DFT results

We ran LAK on GaAl₂BAs₄ in #38 (remark: doubtful: it includes the strain energy of another functional's geometry) and found that its formation enthalpy is -0.27 eV per atom.
We ran vdW-DF-C09 on K₂CdGeO₄ in #82 and found that its formation enthalpy is -1.74 eV per atom.
When SrMgZn₂HF₇ in #38 is calculated with PET-MAD-S 1.6+D3(BJ) (machine-learned potential), the formation enthalpy is -2.88 eV per atom.
When HfIr₂ in #65 is calculated with GGA-PBEsol, the formation enthalpy is -0.84 eV per atom.